Simulation summary

With r2SCAN+SOC, we obtain for AlWTa₂(110) in P4/mmm (4.7-Å-thick slab) a theoretical Eg of 0.00 eV.

Calculations on a neutral N vacancy (next to 1 Mo and 3 W) in WMo2AlN4 in P3m1 (32-atom cell) with HSE yield a DOS within ~0.4 eV of EF of 0.326 states/eV per atom.

With PET-OMat-S (machine-learned potential), we obtain for GaAuPd₂Sc₄(101̄0) in R3̄m (6.7-Å-thick slab) a surface energy γ of 1.24 J/m^2.

With vdW-DF-cx, we obtain for Pt substituting for Ir (10-fold site) in ZrIrSn in P-62c (1 in 12) (remark: doubtful: it includes the strain energy of another functional's geometry) a substitutional energy of -0.53 eV.

With GGA-PBEsol, we obtain for a neutral Pb vacancy (next to 2 Se and 4 Te) in Sn₃Pb₃SeTe₅ in P2/m (24-atom cell, μi = μi(pure element)) an E_form of 1.34 eV.

Calculations on Bi₂NdLi₃(101̄0) in P3̄m1 (4.0-Å-thick slab) with PBEsol+SOC yield a net spin moment of 0.56 μB/atom.

Calculations on CuZr₂Hf(110) in P4/mmm (4.4-Å-thick slab) with r²SCAN yield a DOS within ~0.2 eV of EF of 0.910 states/eV per atom.

Calculations on a neutral Sn-on-S antisite (next to 4 Ge and 2 Sn) in SnGe2STe2 in Pm (24-atom cell, from the pure elements) with HSE (remark: doubtful: it includes the strain energy of another functional's geometry) yield an E_form of 1.85 eV.

With OFR2, we obtain for a Na substitutional on Zr in zirconium diboride in P3̄m1 (1 of 18 replaced) a DOS within ~0.4 eV of EF of 0.116 states/eV per atom.

Calculations on the (101) surface of MgTiAu4 in P4/mmm (12.7 Å film) with MGGAC yield a DOS within ~0.2 eV of EF of 0.754 states/eV per atom.

Calculations on Sn substituting for Cr in NbCrN in P4/nmm (1 in 8) with SCAN+rVV10 (remark: doubtful: it includes the strain energy of another functional's geometry) yield a substitutional energy of 2.27 eV.

With HSE, we obtain for a W substitutional on Cr in CrTiHf₂N₄ in I4̄m2 (1 of 4 replaced) (remark: doubtful: it includes the strain energy of another functional's geometry) a substitutional energy of 1.52 eV.

Calculations on SnIn₃ in Pm3̄m with r²SCAN (remark: doubtful) yield a DOS within ~0.2 eV of EF of 0.386 states/eV per atom and a Fermi velocity averaged over the Fermi surface of 11.99 10⁵ m/s.

Calculations on CuRbFCl₂(100) in I4/mcm (7.3-Å-thick slab) with DFT-LDA (remark: doubtful: it includes the strain energy of another functional's geometry) yield a surface energy γ of 0.32 J/m^2.

Calculations on the (110) surface of MgHfZrZn in P4mm (8.7 Å film) with HISS+SOC (remark: doubtful: it includes the strain energy of another functional's geometry) yield a surface energy γ of 1.58 J/m^2.

Calculations on ordered In₀.₂Al₀.₈P₀.₆As₀.₄ in Imm2 with r²SCAN (remark: doubtful) yield a me* of 0.33 m_e.

Calculations on V₂TaN(010) in C2/m (8.7-Å-thick slab) with GGA-PBEsol yield a theoretical Eg of 0.00 eV.

Calculations on Al₃ZnMg₃ in P6₃/m with HSE (remark: doubtful) yield a DOS within ~0.4 eV of EF of 0.326 states/eV per atom.

Calculations on a neutral Se-on-Te antisite in Zn4S2SeTe in P-4m2 (32-atom cell) with HSE yield a theoretical maximum gap around the Fermi energy of 1.942 eV and a theoretical HOMO-LUMO gap of 1.942 eV.

Calculations on SnCdCu₂SeTe₃ in Cm with r²SCAN yield a theoretical maximum gap around the Fermi energy of 0.479 eV and a theoretical HOMO-LUMO gap of 0.108 eV.

Calculations on AgAuScY(110) in P4mm (4.9-Å-thick slab) with TM (remark: doubtful: it includes the strain energy of another functional's geometry) yield a surface energy γ of 1.29 J/m^2.

Calculations on a neutral F vacancy (site 2 of 2) in Ba2AuTe2F2 in P-4m2 (28-atom cell) with r²SCAN yield a mean outward displacement of first-shell atoms from the defect site of 0.164 Å and a largest displacement magnitude among host-lattice atoms of 0.173 Å.

With GGA-PBEsol, we obtain for Sc2TiAs3 in I4/mmm a V/N of 18.7 Å3/atom.

Calculations on OsCs₂O₂F₄ in C2/m with r²SCAN yield a cell length a of 10.67 Å, a length of lattice vector b of 6.365 Å and a length of lattice vector c of 4.986 Å.